Computed values

Task: estimate the r2SCAN+rVV10 result for the band of the bend of SiH bonded to three Si (mixed with the bend of SiH bonded to Ge and two Si; one mode per cell) at the reacting site before the step SiH2Cl2(g) → SiHCl2* + H* (at two bonded surface atoms (bare Ge and bare Ge)) on otherwise hydrogen-covered silicon (110) face (simulation cell of 1.3 nm²) (remark: not checked against measurements; this method's intensities are noisy on Si and Ge, and weak ones by twofold or more).
Answer: IR intensity per cell from the dynamic dipole normal to the surface 0.0 km/mol

Q: What does r2SCAN with semicore states give for an O atom (bonded to 4 Zn at 1.88 to 2.06 Å) in reduced-density amorphous InGaZnO4 (ρ = 5.24 g cm⁻³) (melt-quench model no. 5, without defects) (remark: such values missed their lab check; a learned potential made the glass)?
A: The ¹⁷O quadrupolar coupling constant C_Q is 1.15 MHz.

Q: What does HSE06-D3(BJ)//r2SCAN+rVV10 with a CCSD(T) cluster correction give for the etch step (*N)2(*NH)Si(OH) + HF(g) → (*N)(*NH)SiF(OH) + *NH (HF breaking the Si-N back bond (to *N)) on β-Si3N4(0001) with OH and NH coverages of 6.0 and 6.0 nm⁻² (in-plane cell area of 1.50 nm²) (remark: r2SCAN+rVV10 missed its lab check on barriers; the surface is metastable, as it has a lower form)?
A: The E_a (from the adsorbed state) is 1.36 eV, the TS energy relative to isolated reactants is 0.94 eV and the reverse barrier height is 0.88 eV.

Q: What does r2SCAN on r2SCAN+rVV10 geometries give for a substrate-free alpha-Al2O3 film (R-3c corundum) with (10-10) orientation and 12 layers of cations (Miller indices referred to a 4.8 × 4.8 × 13.0 Å cell, NH substituted for O, 3 per 62 Å² surface cell on each side) (remark: not checked against measurements; sensitive to the arrangement of H)?
A: The absolute vacuum-level difference between the two surfaces is 0.00 eV.

Task: estimate the ωB97M-V//ωB97X-D3(BJ) result for the reaction C2F5Cl(g) → CF2Cl(g) + CF3(g) (parent molecule: chloropentafluoroethane) (remark: not checked against measurements).
Answer: bond dissociation energy (BDE) at 0 K 4.03 eV

Q: What does ωB97M-V//ωB97X-D3(BJ) give for the gas-phase dissociation GeMe3(acac)⁺ (in loosely held pieces) → GeMe3 + acac⁺ (rearranged) (acac: acetylacetonato) (remark: not checked against measurements)?
A: The fragmentation energy at 0 K is 4.15 eV.

Q: What does r²SCAN give for O diffusion along the Σ9 (114)[1-10] symmetric tilt grain boundary in bcc Mo (remark: this method missed its lab check)?
A: The energy change on segregation from the lowest-energy site in bulk Mo (negative if energetically favourable) is -2.44 eV.

Q: What does B2GP-PLYP-D3(BJ)//ωB97X-D3(BJ) give for dissociative electron ionisation of isolated GaH2(NH3) (products: GaH2, NH3⁺, 2 e⁻) (remark: not checked against measurements)?
A: The thermochemical threshold E_th(0 K) is 10.75 eV.

Task: estimate the GGA-PBEsol result for polar orthorhombic ZrO2 with Ti substituting for 6.25% of the cations (ε = 0% (biaxial), (111) film, Zr30Ti2O64 SQS supercell, uniform P reversal along the tetragonal-mediated path) (remark: not checked against measurements).
Answer: ΔE_sw (switching barrier) 37.4 meV per formula unit, relative energy of the reversed state (initial state = 0, dopants not redistributed) 2.4 meV per formula unit and half of the polarisation reversal 2P_s along the c-axis 53.9 μC/cm²

Q: What does transition-state theory on rev-vdW-DF2//r2SCAN+rVV10 give for the reaction Hf(OtBu)4 → C16H35HfO4* + H* (by C-H scission; Hf(OtBu)4 = tetrakis(tert-butoxo)hafnium) at a full inhibitor layer of acetylacetone (enol) (bound by Hacac → C5H7O2* + ½ H2; 2.5 per nm²), less one molecule per cell, on clean (0001) facet of Ru (A = 1.57 nm², P = 10 Pa) (remark: not checked against measurements; assumes that the H is carried off; with estimated vibrations)?
A: The log10 of the net turnover frequency in s⁻¹ at 150 °C, neglecting competing reactions is -4.3, the log10 of the net turnover frequency in s⁻¹ at 250 °C, neglecting competing reactions is -4.6 and the log10 of the net turnover frequency in s⁻¹ at 350 °C, neglecting competing reactions is -4.7.

Q: What does HSE06-D3(BJ)//r2SCAN+rVV10 give for the ligand transfer F* + TiCl4 → Cl* + TiFCl3, which hands Cl to a top Ga atom (originally bonded to 3 F and 2 O; already with 1 Cl in place of as many F) on fluorinated β-Ga2O3(010), θ(F) = 11.6 nm⁻² (cell area 1.37 nm²) (remark: not checked against measurements; the ligand ends on another atom; the surface is metastable, as it has a lower form)?
A: The energy of reaction between the separated reactants and the separated products is -0.59 eV and the desorption energy (E_des) of the gas-phase product is 0.73 eV.

Task: estimate the ωB97M-V//r2SCAN+rVV10 result for the reaction Hf* + 4 F* + 2 HCl(g) → Hf vacancy + HfF2Cl2(g) + 2 HF(g) at a top Hf atom (originally bonded to 5 F and 1 O) on amorphous HfO2 with 6.7×10¹⁴ F atoms/cm² (cell area 1.19 nm²) (remark: r2SCAN+rVV10 missed its lab check on which materials etch; one patch of a glass that a learned potential made; the surface is metastable, as it has a lower form).
Answer: ΔE_rxn per atom removed (overall reaction) 4.85 eV